Computed values

compound, system, functional, remark, "ε(+4/+3) − E_VBM, InAs [eV]", "ε(+4/+1) − E_VBM, InAs [eV]"
In_As point defect near the HfO2/In-terminated InAs(001) heterointerface, "5.0 Å into the InAs from interface 2, the lower cation-terminated (001) face of InAs against HfO2, at a site bonded to 4 In", TASK, one site in one model; one charge is only metastable; includes a wider rearrangement of the stack; its depth differs with its charge; the same calculation in HSE06 missed its lab check, -0.08, -0.25